Computed values

r2SCAN meta-GGA gives the complex formed by interstitial fluorine and an aluminum substitutional in diamond cubic silicon (Fd-3m) (charge state 0) (remark: such values missed their lab check; one k-point can split like atoms by about 0.3 eV; the frozen core may make Si's shifts 10 to 20% too large) an initial-state Si 2p core-level binding energy shift relative to the pristine crystal for an atom 4.4 Å from the defect center of 0.10 eV.